Calculated properties

r2SCAN predicts that Ti2TaC3 (P-3m1, no. 164) has a ρ of 8.25 g/cm^3, a formation energy ΔE_cp relative to the most competing phases of 20 meV per atom, an E_coh of 7.62 eV/atom and a total density of states (TDOS) at E_F of 0.24 per eV per atom. In the lab, K2Cd3Te4 (orthorhombic) shows a density of 4.93 g/cm³ (193 K, X-ray density). r2SCAN gives K2Cd3Te4 (Ibam, no. 72) a ρ of 4.73 g/cm^3, a formation energy ΔE_cp relative to the most competing phases of 19 meV per atom and an E_coh of 2.37 eV/atom. As measured, YOF (rhombohedral, R-3m) has a density of 5.23 g/cm³ (powder, X-ray density, X-ray diffraction). r2SCAN predicts that tetragonal YOF has a ρ of 5.14 g/cm^3, a formation energy ΔE_cp relative to the most competing phases of 17 meV per atom and an E_coh of 6.81 eV/atom. r2SCAN gives Nb2ON2F (P-1, no. 2) a ρ of 6.23 g/cm^3, a formation energy ΔE_cp relative to the most competing phases of 23 meV per atom, an E_coh of 6.38 eV/atom and a total density of states (TDOS) at E_F of 0.29 per eV per atom. r2SCAN gives Nb2B (I4/m) a ρ of 7.94 g/cm^3, a formation energy ΔE_cp relative to the most competing phases of 68 meV per atom, an E_coh of 6.88 eV/atom and a total density of states (TDOS) at E_F of 0.57 per eV per atom. Experiment gives Ca3Ti2O7 (Cmc21) a density of 3.75 g/cm³ (annealed at 1200 C). r2SCAN predicts that Ca3Ti2O7 (Pnma, no. 62) has a ρ of 3.81 g/cm^3, a formation energy ΔE_cp relative to the most competing phases of 12 meV per atom and an E_coh of 6.35 eV/atom. r2SCAN gives Pb4Sn2TaAsO13 (Pmn2_1, no. 31) a ρ of 8.84 g/cm^3, a formation energy ΔE_cp relative to the most competing phases of 40 meV per atom and an E_coh of 4.92 eV/atom. r2SCAN gives Rb3Au2Br (I4/mmm, no. 139) a ρ of 4.78 g/cm^3 and a formation energy ΔE_cp relative to the most competing phases of 53 meV per atom. r2SCAN+rVV10 gives Zr2Co2SnTe (I-42d, no. 122) a ρ of 8.18 g/cm^3, a formation energy ΔE_cp relative to the most competing phases of -32 meV per atom and an E_coh of 5.33 eV/atom. r2SCAN+rVV10 predicts that Mg3CdTe4 (P-43m, no. 215) has a ρ of 4.29 g/cm^3, a formation energy ΔE_cp relative to the most competing phases of 2 meV per atom and an E_coh of 3.00 eV/atom. r2SCAN gives MAX-phase Zr2GaC a ρ of 6.45 g/cm^3, a formation energy ΔE_cp relative to the most competing phases of 38 meV per atom, an E_coh of 6.29 eV/atom and a total density of states (TDOS) at E_F of 0.30 per eV per atom. r2SCAN+U gives VO2F (C2/m, no. 12) a ρ of 3.11 g/cm^3 and a formation energy ΔE_cp relative to the most competing phases of 52 meV per atom. PBEsol predicts that CoBe8Ga (R3m) has a ρ of 3.84 g/cm^3, a formation energy ΔE_cp relative to the most competing phases of 104 meV per atom and a total density of states (TDOS) at E_F of 0.27 per eV per atom. r2SCAN gives NiCu7 (Fm-3m, no. 225) a ρ of 9.27 g/cm^3, a formation energy ΔE_cp relative to the most competing phases of 6 meV per atom, an E_coh of 3.98 eV/atom and a total density of states (TDOS) at E_F of 0.30 per eV per atom. r2SCAN+U predicts that NdCuO3 (Pnma, no. 62) has a ρ of 6.92 g/cm^3. r2SCAN gives Li2NbSbO6 (R3, no. 146) a ρ of 5.18 g/cm^3 and an E_coh of 5.23 eV/atom. r2SCAN predicts that ScHf4Tc3O (P4/mmm, no. 123) has a ρ of 11.82 g/cm^3, a formation energy ΔE_cp relative to the most competing phases of 20 meV per atom, an E_coh of 6.72 eV/atom and a total density of states (TDOS) at E_F of 0.67 per eV per atom. r2SCAN gives Ga4OSe4 (P2/m, no. 10) a ρ of 4.48 g/cm^3, a formation energy ΔE_cp relative to the most competing phases of 54 meV per atom and an E_coh of 3.60 eV/atom. r2SCAN gives Ba2Sr2Ga5AlO12Te (C2) a ρ of 4.19 g/cm^3, a formation energy ΔE_cp relative to the most competing phases of 39 meV per atom and an E_coh of 5.22 eV/atom. r2SCAN gives W6O15N (Pm, no. 6) a ρ of 7.67 g/cm^3, a formation energy ΔE_cp relative to the most competing phases of 31 meV per atom, an E_coh of 6.48 eV/atom and a total density of states (TDOS) at E_F of 0.19 per eV per atom. r2SCAN gives Cd2TaNbO6 (Ima2, no. 46) a ρ of 6.58 g/cm^3, a formation energy ΔE_cp relative to the most competing phases of 79 meV per atom and an E_coh of 5.69 eV/atom. r2SCAN+rVV10 gives Sr3PbS4 (Pm-3m) a ρ of 4.61 g/cm^3, a formation energy ΔE_cp relative to the most competing phases of -2 meV per atom and an E_coh of 4.70 eV/atom. r2SCAN predicts that Ta6WMnFe8Sb8 (F-43m, no. 216) has a ρ of 11.09 g/cm^3, an E_coh of 4.95 eV/atom and a total density of states (TDOS) at E_F of 0.395 per eV per atom. r2SCAN predicts that Au7InGa3Rh3O14 (P-3) has a ρ of 10.45 g/cm^3, a formation energy ΔE_cp relative to the most competing phases of 43 meV per atom and an E_coh of 4.26 eV/atom.